LDA (VWN) run on Al3Ti, (111) slab, ~9 Å thick, outermost Al replaced by Pt finished: calculated E_gap = 0.00 eV
optB88-vdW run on W3MoSe4Te4 (Pm), Br substituting for Te (site 3 of 4), 25% Br finished: DOS within ~0.4 eV of EF = 0.283 states/eV per atom
SOGGA run on Sc4CSe3 (Cmmm), neutral C vacancy, 32-atom cell, from the pure elements (remark: doubtful: it includes the strain energy of another functional's geometry) finished: E_f = 1.42 eV
rev-vdW-DF2 run on BSe (R3m, no. 160), nanosheet, thickness of 2 layers finished: IP = 5.64 eV
r²SCAN run on ordered FrCl0.25Br0.75 (Pm-3m, no. 221), neutral Br self-interstitial, 32-atom simulation cell finished: displacement d_max of the most displaced host atom = 0.405 Å
r²SCAN run on TiBaO3 (C2/m, no. 12), neutral O-site vacancy (site 2 of 3), 30-atom simulation cell finished: mean outward NN displacement Δr around the defect = 0.066 Å, displacement d_max of the most displaced host atom = 1.406 Å
GGA-PBEsol run on Ga2In2BAs5 (Cm, no. 8), neutral As-site vacancy (site 5 of 5), vs. pure elements, 50 atoms/cell finished: E_f = 1.23 eV
GGA-PBEsol run on ZnSrAsF (P4/nmm, no. 129), (100) slab, 8.1 Å thin film finished: calculated lowest direct bandgap = 1.068 eV
HSE run on CuY2Se (Cmcm, no. 63), (100) slab, 3.9 Å thin film (remark: doubtful: it includes the strain energy of another functional's geometry) finished: E_surf = 1.18 J/m2
r²SCAN run on Cu4La2MgSi3 (C222, no. 21), substitutional Zn on the Si site (5-fold site), 1 of 9 replaced finished: unit-cell parameter a = 5.949 Å, unit-cell parameter b = 5.953 Å, lattice parameter c = 10.11 Å, mean distance between the dopant and its 5 nearest neighbours = 2.547 Å, relative change in mean atomic volume = 0.522 %
GGA-PBEsol run on Al4Cu4AuAg3Mn4 (P-43m, no. 215) (remark: doubtful) finished: DOS within ~0.4 eV of EF = 0.354 states/eV per atom, degree of spin polarisation around EF = -21.07 %
HSE run on ScTe (P63/mmc), Br substituting for Te (site 2 of 2), 1 in 16 finished: DOS within ~0.4 eV of EF = 0.514 states/eV per atom
r²SCAN+SOC run on PtPdGe (P63mc, no. 186) (remark: doubtful: it includes the strain energy of another functional's geometry) finished: formation energy from the elements = -0.45 eV per atom
vdW-DF-cx run on In3Pd2 (P-3m1, no. 164), substitutional Cd on the In site (6-fold site), 1 of 18 replaced (remark: doubtful: it includes the strain energy of another functional's geometry) finished: energy of substitution = -0.02 eV
r²SCAN run on NbMo (Fd-3m), (111) surface, 11.1 Å film (remark: doubtful) finished: DOS within ~0.2 eV of EF = 0.784 states/eV per atom
HSE run on Al5NiCo2 (I4mm, no. 107), (100) slab, 4.0 Å thin film (remark: doubtful: it includes the strain energy of another functional's geometry) finished: E_surf = 1.56 J/m2